First-principles data

Within HSE06, a bismuth dopant on a tungsten site in triclinic cupric tungstate (substitution level 1/4) (remark: not the ground state) is found to have a calculated electronic gap between occupied and empty levels of 1.337 eV, a M_tot per cell of 5 μB and a largest on-site spin moment of 1.081 μB. Within r²SCAN+rVV10, a neutral Co vacancy in SrCo2Zn3 (space group P6/mmm) (36-atom cell) (remark: doubtful: the moment doesn't fit the electron count, so bands are partly filled on this k-mesh) is found to have a calculated electronic gap between occupied and empty levels of 0.000 eV. Within mBEEF, Ru7SSi8 (space group P1) (two solute atoms far from each other) is found to have a calculated electronic gap between occupied and empty levels of 0.000 eV. Within HSE06, a tin dopant on an aluminum site (site 1 of 2) in Al2In3P5 (space group Cm) (substitution level 1/6) is found to have a calculated electronic gap between occupied and empty levels of 0.000 eV. A fluorine dopant on a chlorine site in ZrI2Cl (space group Amm2) (with 25% fluorine) was studied in HISS, where its calculated electronic gap between occupied and empty levels equals 1.070 eV. Within PBEsol, a bismuth dopant on a mercury site in stannite SnHgCu2Te4 (substitution level 1/4) is found to have a calculated electronic gap between occupied and empty levels of 0.000 eV. Within HSE06, a sulfur dopant on a chlorine site (next to 1 Mg and 2 Mn) in a sheet of MnMg2Cl6 (substitution level 1/18) (remark: doubtful) is found to have a calculated electronic gap between occupied and empty levels of 0.830 eV. Within LDA, an aluminum dopant on a gallium site (next to 2 P and 2 Sb) in Ga2In3P3Sb2 (space group Cm) (substitution level 1/6) is found to have a calculated electronic gap between occupied and empty levels of 0.000 eV. Within DD-r²SCANH, a neutral O vacancy (site 2 of 5) in CrPO5 (space group Cc) (28-atom cell) is found to have a calculated electronic gap between occupied and empty levels of 2.180 eV, a M_tot per cell of 6 μB and a largest on-site spin moment of 2.486 μB. An erbium dopant on an yttrium site in scheelite-type yttrium vanadate (substitution level 1/8) was studied in HSEsol, where its calculated electronic gap between occupied and empty levels equals 4.317 eV, its M_tot per cell equals 3 μB and its largest on-site spin moment equals 2.976 μB. Within vdW-DF2, P substituting for S (2-fold site) in PdGeS2Se (space group C2/m) (1 in 12) is found to have a calculated electronic gap between occupied and empty levels of 0.355 eV. A neutral Si vacancy (site 2 of 11) in Ge3Si11 (space group Cm) (28-atom cell) was studied in HSE06, where its calculated electronic gap between occupied and empty levels equals 0.000 eV. Within CAM-B3LYP, an aluminum dopant on a germanium site in MnK2GeF6 (space group R-3) (substitution level 1/4) (remark: doubtful) is found to have a calculated electronic gap between occupied and empty levels of 0.998 eV and a M_tot per cell of 19 μB. A fluorine dopant on an oxygen site (next to 2 Fe and 2 Ti) in ferrous dititanate (space group P-1) (substitution level 1/20) was studied in CAM-B3LYP, where its calculated electronic gap between occupied and empty levels equals 3.819 eV, its M_tot per cell equals 1 μB and its largest on-site spin moment equals 3.539 μB. Pb3SnSSe3 (space group R3m) was studied in PBEsol, where its calculated electronic gap between occupied and empty levels equals 0.094 eV. Within rev-vdW-DF2, an aluminum dopant on a germanium site (site 2 of 4) in Sn3Ge4S3Se4 (space group Cm) (substitution level 1/12) is found to have a calculated electronic gap between occupied and empty levels of 0.000 eV.